Computed values

We ran DFT-HSE06 on the Cd_Si defect in low quartz (SiO2) (charge -1, spin 1/2, about C1 symmetry, nucleus: Si with 4 O at 1.60 to 1.66 Å, 1.66 Å from the atom with the most spin) (remark: the isotropic part lacks core polarization) and found that its isotropic part of the ²⁹Si hyperfine tensor is 39.0 MHz and its anisotropic ²⁹Si hyperfine constant b (A∥ = a + 2b) is -1.05 MHz.
When one impact of a neutral 50 eV Ar atom on fluorinated monoclinic HfO2(-111), with 18.3 F per nm², after adding 6.1 HF per nm² (along the normal, aimed 0.1 Å from the highest Hf atom, closest distance of the line 1.11 Å to F 1.6 Å above the top and 1.72 Å to F 1.2 Å above the top, with the slab at 0 K, depths taken from the host's highest atom, positive beneath, negative above) is calculated with r2SCAN molecular dynamics (remark: the total energy wasn't well conserved; one trajectory, not a mean), the PE gain (t = 27.4 fs) is 24.15 eV, the PE gain (t = 37.3 fs) is 11.29 eV, the PE gain (t = 46 fs) is 11.67 eV, the PE gain (t = 54.6 fs) is 10.54 eV, the PE gain (t = 62.9 fs) is 11.54 eV and the PE gain (t = 103.2 fs) is 18.69 eV.